Computed values

| Crystal | Space group | Case | Functional | Result |
|---|---|---|---|---|
| n = 3 Ruddlesden–Popper Sr4Ti3O10 | - | at a pressure of 6 GPa | HSE06 | calculated minimum direct band gap 3.719 eV |
| Pb2AlTaO6 | P4/mmm | keeping the Pb2FeTaO6 lattice | evGW@r²SCAN | calculated minimum direct band gap 3.489 eV; median energy of optical excitations 7.901 eV |
| AuScTe2 | I-42d | - | PBEsol | calculated minimum direct band gap 1.289 eV |
| SbS2 | C2/m | - | GW (G₀W₀@r²SCAN) | calculated minimum direct band gap 1.998 eV |
| Mo3S2Se4 | Cm | ε_biax = +2.25% in the (001) plane | rev-vdW-DF2 | calculated minimum direct band gap 1.378 eV |
| AuS2Cl | C2221 | - | HSE06+D3 | calculated minimum direct band gap 1.901 eV |
| In2Ga5P7 | R3m | +1.5% uniaxial deformation along [0001] | HSE06 | calculated minimum direct band gap 1.719 eV |
| Ba3MgTa2O9 | P-3m1 | - | HSE06 | calculated minimum direct band gap 5.110 eV |
| RbMgAuTe2 | Cmme | - | DD-r²SCANH | calculated minimum direct band gap 3.549 eV |
| SiClF3 | Cmc2_1 | at a pressure of 4 GPa | LDA | calculated minimum direct band gap 6.075 eV |
| AuCl3 | P2_1/c | - | evGW0@r²SCAN | calculated minimum direct band gap 4.151 eV |
| InGa6P4As3 | R3m | - | optB86b-vdW | calculated minimum direct band gap 0.711 eV |